- InGaZnO4 in a low-density amorphous state at 4.75 g/cm³, 12 O atoms (those within 4 Å of the defect) at an O vacancy (charge 0; the missing O was bonded to 1 In, 1 Ga and 1 Zn; nearest metals In at 1.7 Å, Ga at 1.7 Å, Zn at 2.4 Å, Ga at 3.0 Å and Zn at 3.7 Å): r²SCAN (remark: not checked against measurements; a learned potential made the glass) average defect-induced change in the initial-state O 1s binding energy of the same atoms -0.02 eV